First-principles data

r2SCAN predicts that the Sr-Ir-In compound Sr₆Ir₂In in #71 has a resistivity times mean free path along worst axis of 91.8 ×10⁻¹⁶ Ω m² and a spin polarisation of current of 9 %.